Compound, Space group, Case, Theory, Result
CsSr2Nb3O10, P4/mmm, "neutral O vacancy (5-fold site), 32-atom cell", LDA, calculated energy gap between occupied and unoccupied states 0.000 eV
2H-silicon carbide, No. 186, "vanadium at the Si position, site fraction 1/18", SCAN0, calculated energy gap between occupied and unoccupied states 1.889 eV; total spin magnetic moment of the cell 1 Bohr magnetons; maximum local spin moment 1.054 Bohr magnetons